At the r2SCAN on r2SCAN+rVV10 geometries level, a surface Ru atom (bonded to O and 9 Ru, and to Cl of the adsorbate; 1.1 Å below the adsorbate-free surface's top heavy atom; one of 2 alike) beside reacted HCl (split into Cl (on Ru) and H (on Ru)) on (2×2)-O/Ru(0001) (0.25 ML, hcp hollow) (adsorption density 0.99 nm⁻²) (remark: other products may be lower) shows a Q_Bader of Ru (ground state) of 0.31 e and a q_Bader(Ru) with the core hole (hole charge included) of 0.00 e.
At the r2SCAN on r2SCAN+rVV10 geometries level, a surface Ru atom (bonded to 6 Al and 4 Ru, and to C and W of the adsorbate; 0.1 Å above the adsorbate-free surface's top heavy atom; one of 2 alike) beside reacted W(CO)6 (split into C4O4W (on Al and Ru) and 2 × CO (on Ru)) on clean RuAl(110) (adsorption density 1.00 nm⁻²) (remark: other products may be lower) shows a Q_Bader of Ru (ground state) of -1.56 e, a q_Bader(Ru) with the core hole (hole charge included) of -1.48 e and a full span of initial-state Ru 3d5/2 XPS shifts within the set of like atoms (highest − lowest) of 0.22 eV.